Computed values

| Crystal | Symmetry | System | measured | Theory | Remark | Formation energy [eV per atom] |
|---|---|---|---|---|---|---|
| WN | P63mc, no. 186 | - | WN (phase not stated): formation enthalpy = -0.124 eV/atom | GGA-PBEsol | doubtful: it includes the strain energy of another functional's geometry | -0.21 |
| YTh3N4 | Pm-3m, no. 221 | - | - | r²SCAN | - | -1.78 |
| MnRuO3 | R3c | - | - | LDA | doubtful: it includes the strain energy of another functional's geometry | -1.47 |
| ordered Sc0.75Ga0.25N | Pm-3m, no. 221 | - | - | GGA-PBEsol | - | -1.56 |
| SnSi2S6 | C2, no. 5 | - | - | GGA-PBEsol | - | -0.48 |
| MgCuAg | Imma | - | - | PET-OMat-S (machine-learned potential) | - | -0.09 |
| Hf2CSi | Imm2, no. 44 | - | - | r²SCAN | - | -0.34 |
| hexagonal ZnTiO3 | - | - | formation enthalpy = -309.1 kcal/mol (298 K) | GGA-PBE | doubtful: it includes the strain energy of another functional's geometry | -2.35 |
| BeBrCl | Ima2, no. 46 | - | - | r2SCAN+rVV10 | doubtful: it includes the strain energy of another functional's geometry | -1.51 |
| ordered In0.5Al0.25Ga0.25S0.5Te0.5 | C2, no. 5 | - | - | GGA-PBEsol | - | -0.28 |
| Mg2InSn | Cmmm, no. 65 | - | - | PET-OMat-S (machine-learned potential) | - | -0.12 |
| La3AgGeS7 | P63, no. 173 | - | - | SCAN | - | -1.78 |
| Hf3ZrTi2C3N3 | P31m | - | - | PET-OMAD-S (machine-learned potential) | - | -1.28 |
| Li2GeWO6 | R-3 | - | - | LDA | doubtful: it includes the strain energy of another functional's geometry | -2.34 |
| Nb3V3As2 | R32 | - | - | rev-vdW-DF2 | doubtful: it includes the strain energy of another functional's geometry | -0.34 |
| ordered FePS1.5Se1.5 | Cm, no. 8 | 2D sheet, 1 layer | - | PET-OMat-S (machine-learned potential) | doubtful: it includes the strain energy of another functional's geometry | -0.17 |
| SrPbLa4O8 | Amm2, no. 38 | - | - | GGA-PBE | - | -2.88 |
| ordered Hg0.5Zn0.5Se | P3m1, no. 156 | - | - | PET-OMat-S (machine-learned potential) | - | -0.42 |
| BaSc2HfO6 | Pmc21, no. 26 | - | - | GGA-PBEsol | - | -3.41 |
| SnGeS4 | P2/m | - | - | PET-OMat-S+D3(BJ) (machine-learned potential) | - | -0.43 |
| ordered Sn0.5Ge4Si1.5Pb | Cm, no. 8 | - | - | r²SCAN | doubtful: it includes the strain energy of another functional's geometry | 0.17 |
| Mg3Cd3SeTe5 | Cm, no. 8 | - | - | MACE-MPA-0+D3(BJ) (machine-learned potential) | - | -0.63 |
| Al4N3As | Amm2, no. 38 | - | - | GGA-PBEsol | - | -0.87 |
| Ni2CdPb | P-6m2, no. 187 | - | - | PET-OMat-S (machine-learned potential) | - | 0.04 |